First-principles data

compound & space group & functional & largest thickness-shear coupling k² [%] & thin-film piezo coefficient e31f (max.) [C/m²] & maximum harvesting FOM (e_31,f)²/(ε_0ε_r) [GPa] \\
\hline
AgBi4F13 & I-4 & r2SCAN & 6.7 & 0.93 & 2.9 \\
benitoite-type barium zirconium silicate & - & r2SCAN & 0.7 & 0.24 & 0.71 \\
InLiO8Rh4 & F-43m & r2SCAN & 1.1 & 0.29 & 0.89 \\
zinc oxide & R3m & r2SCAN & 13.4 & 1.16 & 15.0 \\
CaMn2O14P4 & P1 & r²SCAN+U and HSE06 & 14.5 & 0.87 & 10.5 \\
SnGeSe2 & Pmc21 & r²SCAN+rVV10 and r²SCAN & 1.1 & 0.24 & 0.22 \\
La3Cu3Sb4 & I-43d & r2SCAN & 1.4 & 0.44 & 0.8 \\
BCu2InSe4 & I-4 & r2SCAN & 0.6 & 0.18 & 0.3 \\
SeTeZn2 & P-4m2 & r²SCAN+rVV10 and r²SCAN & 0.0 & 0.03 & 0 \\
Cu2SiTe2Se & Cmc21 & r2SCAN & 1.2 & 0.34 & 0.96 \\
Ag3F8Fe & P1 & PBEsol+U & 1.2 & 0.16 & 0.45 \\
O4RhTa & I4_1md & r2SCAN & 1.0 & 0.79 & 2.8 \\
La2O10Ti3Zn & I-4m2 & r2SCAN & 0.0 & 0.04 & 0.01 \\
niobium oxide dibromide & C2 & r²SCAN+rVV10 and r²SCAN & 38.0 & 0.90 & 8.9 \\
CdS2Zn & Pmn2_1 & r2SCAN & 3.0 & 0.39 & 1.8 \\
B2O5Pb2 & P1 & r2SCAN & 3.8 & 0.60 & 2.9 \\
ScRuSbO6 & P42nm & r²SCAN and HSE06 & 0.7 & 0.51 & 1.9 \\
Cu2MnSiS4 & Pmn21 & r²SCAN and PBEsol+U & 1.0 & 0.29 & 1.0 \\
Cu2HgS4Si & I-42m & r2SCAN & 6.5 & 0.59 & 3.1 \\
Ca2N4SrW & Pmn2_1 & r2SCAN & 34.5 & 1.89 & 29.0 \\
magnesium gallate & P4_122 & r2SCAN & 0.0 & 0.02 & 0 \\
sodium tetrathiostannate & P-42_1c & r2SCAN & 5.2 & 0.27 & 1.0 \\
LaN4NbSr2 & Pmn2_1 & r2SCAN & 36.6 & 2.28 & 27.1 \\
As2BaMgSr & Cmc2_1 & r²SCAN+rVV10 and r²SCAN & 6.6 & 0.55 & 2.3 \\